| Crystal | Space group | System | Functional | Remark | net spin magnetization summed over all Hf sites [electrons] | net spin magnetization summed over all N sites [electrons] | net spin magnetization summed over all O sites [electrons] |
|---|---|---|---|---|---|---|---|
| monoclinic HfO2 | P21/c, #14 | nitrogen–nitrogen complex (N_O–N_O), charge -1, spin 1/2, on the O site with 4 Hf at a mean 2.20 Å and the O site with 4 Hf at a mean 2.20 Å, about Ci symmetry | DD-PBE0 on HSE06 geometries | this charge is never the stable one | 0.05 | 0.85 | 0.11 |